Computed values

| compound | symmetry | system | theory | remark | result |
|---|---|---|---|---|---|
| tetragonal Al<sub>3</sub>GaN<sub>4</sub> | P-4m2, No. 115 | -2.4% biaxial strain in the (110) plane | TASK | doubtful | hole mass (harmonic mean over directions) 0.692 m_e |
| tetragonal HgAgNaTe<sub>2</sub> | P-4m2, No. 115 | - | AM05 | - | volume 29 Å³ per atom |